First-principles data

Crystal, Symmetry, System, Functional, Density of states within about 0.4 eV of the Fermi level [states/eV per atom]
ZrNbSn4S6Se6, P3m1, -, rSCAN, 0.138
NbMoS2Se2, P3m1, "neutral Se vacancy (site 2 of 4), supercell of 36 atoms", GFN1-xTB (tight binding), 0.567